Computed values

LDA run on zirconium nitride (ZrN) in P6_3/mmc, -1.5% uniaxial strain along [11-20] finished: average transverse strain = 0.341 %
PBEsol run on NiAs-type chromium monotelluride, +1.5% shear strain between [11-20] and [0001] finished: density of states within about 0.2 eV of the Fermi energy = 0.571 states/eV per atom, mean Fermi velocity ⟨v_F⟩ = 3.727 10⁵ m/s, electron spin polarization in an energy window around E_F = 41.13 %, largest local spin magnetic moment μ_spin = 3.667 μ_B [experimental value: unstrained CrTe (NiAs type, P63/mmc): ordered moment 2.45 μB (for Cr)]